First-principles data

tetragonal PdNiGe (P4/nmm, no. 129), (100) surface plane, 5.4 Å thick layer | DFT-PBEsol | average nearest-neighbor distance 2.378 Å | slab thickness between the outermost nuclei 3.671 Å | shortest interatomic distance d_min 2.325 Å
tetragonal ordered InP0.2As0.8 (I-4, no. 82), (100) surface plane, 4.8 Å thick layer | DFT-PBEsol | average nearest-neighbor distance 2.604 Å | slab thickness between the outermost nuclei 5.114 Å | shortest interatomic distance d_min 2.462 Å
orthorhombic molybdenum diphosphide (MoP2) (Cmc2_1, no. 36), (100) surface plane, 9.4 Å thick layer | DFT-PBEsol | average nearest-neighbor distance 2.261 Å | slab thickness between the outermost nuclei 8.058 Å | shortest interatomic distance d_min 2.174 Å
MoIrCuAl6 (I4mm), (100) surface, 4.0 Å film | DFT (LDA) | average nearest-neighbor distance 2.428 Å | slab thickness between the outermost nuclei 3.276 Å | shortest interatomic distance d_min 2.371 Å
orthorhombic Ge2N2O (Cmc2_1, no. 36), (110) surface plane, 4.9 Å thick layer | DFT (r2SCAN) | average nearest-neighbor distance 1.755 Å | slab thickness between the outermost nuclei 3.277 Å | shortest interatomic distance d_min 1.729 Å
monoclinic Li2ScBiS4 (C2/m, no. 12), (010) surface plane, 3.8 Å thick layer | DFT-PBEsol | average nearest-neighbor distance 2.401 Å | slab thickness between the outermost nuclei 2.447 Å | shortest interatomic distance d_min 2.380 Å
orthorhombic FeCoB (Fmmm, no. 69), (110) surface plane, 5.4 Å thick layer | DFT-PBE | average nearest-neighbor distance 2.043 Å | slab thickness between the outermost nuclei 4.702 Å | shortest interatomic distance d_min 1.964 Å
monoclinic CoAgAs4 (P2_1/c, no. 14), (010) surface plane, 12.0 Å thick layer | DFT-PBE | average nearest-neighbor distance 2.353 Å | slab thickness between the outermost nuclei 10.45 Å | shortest interatomic distance d_min 2.279 Å
cubic LiMgAs (F-43m, no. 216), (110) surface plane, 4.4 Å thick layer | DFT (r2SCAN) | average nearest-neighbor distance 2.572 Å | slab thickness between the outermost nuclei 2.380 Å | shortest interatomic distance d_min 2.539 Å
monoclinic MoSSe (Cm, no. 8), free-standing 2D crystal, layer count 2 | PBE+D3(BJ) | average nearest-neighbor distance 2.441 Å | distance between the outermost atomic planes 9.619 Å | average layer spacing d_avg 6.236 Å
rhombohedral HgIn (R-3m, no. 166), (11-20) surface plane, 11.1 Å thick layer | DFT-PBE | average nearest-neighbor distance 3.087 Å | slab thickness between the outermost nuclei 9.593 Å | shortest interatomic distance d_min 3.059 Å
CoTi, (110)-cut slab, approx. thickness 12 Å, Ga instead of the outermost Ti | DFT-PBEsol | average nearest-neighbor distance 2.426 Å | distance between the outermost atomic planes 10.31 Å | minimum distance d_min from a substitution site to any atom in the rest of the slab 2.549 Å
monoclinic Ni3In2Sb2 (C2/m, no. 12), (001) surface plane, 14.9 Å thick layer | DFT (r2SCAN) | average nearest-neighbor distance 2.531 Å | slab thickness between the outermost nuclei 12.87 Å | shortest interatomic distance d_min 2.440 Å
trigonal TiMoN2 (P-3m1, no. 164), (10-10) surface plane, 7.3 Å thick layer | DFT (LDA) | average nearest-neighbor distance 2.055 Å | slab thickness between the outermost nuclei 6.062 Å | shortest interatomic distance d_min 1.970 Å
TaAl (P-6m2), (11-20) surface, 7.3 Å film | DFT-PBE | average nearest-neighbor distance 2.775 Å | slab thickness between the outermost nuclei 5.676 Å | shortest interatomic distance d_min 2.732 Å
tetragonal Al2MnCu (P4/mmm, no. 123), (110) surface plane, 4.0 Å thick layer | DFT-PBE | average nearest-neighbor distance 2.543 Å | slab thickness between the outermost nuclei 2.295 Å | shortest interatomic distance d_min 2.513 Å